First-principles data

| Compound | System | Functional | Remark | Vacuum-level shift ΔE_vac from the unmodified surface, with the slab-interior potential as reference [eV] |
|---|---|---|---|---|
| clean anatase TiO₂(001) with 5.5 O/nm² exchanged for S | 1.28 nm² supercell | rev-vdW-DF2//r2SCAN+rVV10 | the starting surface has a lower form | 1.19 |
| Ge(110) with a full H monolayer, one per outermost Ge, plus 8.8 adsorbed O per nm² | 1.36 nm² supercell | RPBE//r2SCAN+rVV10 | r2SCAN+rVV10 missed its lab check on level shifts | 1.34 |
| 7.5 HCl nm⁻² on initially bare 4H-SiC(112̄0) | 1.07 nm² supercell | RPBE//r2SCAN+rVV10 | r2SCAN+rVV10 missed its lab check on level shifts | 0.44 |
| fluorinated monoclinic ZrO2(001), with 7.5 bridging F per nm², after replacing 1.9 O per nm² by 2 F each | 1.07 nm² cell | RPBE//r2SCAN+rVV10 | a rebuilt layer, which a real surface needn't reach | 0.61 |
| diamond(111), with one H on each top C atom, after replacing 4.6 H per nm² by Cl | 0.88 nm² supercell | RPBE//r2SCAN+rVV10 | r2SCAN+rVV10 missed its lab check on level shifts | 1.49 |
| reconstructed SrO-terminated tetragonal SrTiO₃(001) after hydroxylation, with bridging OH on two Sr and lattice OH, carrying 3.3 adsorbed HF per nm² | 1.21 nm² supercell | HSE06//r2SCAN+rVV10 | - | 0.60 |
| HF-covered hexagonal La₂O₃(0001) (1.7 HF per nm², starting from the bare surface) | 1.20 nm² supercell | r2SCAN+rVV10 | a rebuilt layer, which a real surface needn't reach | -0.08 |
| α-quartz SiO₂(0001) slab with 9.7 F per nm², in which 2.1 O per nm² had each been exchanged for 2 F | 1.44 nm² supercell | rev-vdW-DF2//r2SCAN+rVV10 | - | 0.02 |